Simulation summary

Al3CrO6 (R32)
functional: r2SCAN+U
B$_{0}$: 250 GPa

rhombohedral Be$_{3}$BC (R$\bar{3}$m)
functional: DFT (r2SCAN)
B$_{0}$: 199 GPa

orthorhombic Ta$_{2}$VGe$_{6}$ (C222)
functional: DFT (r2SCAN)
B$_{0}$: 152 GPa

RbPb2Ta3O10 (P4/mmm)
functional: r2SCAN+rVV10
B$_{0}$: 110 GPa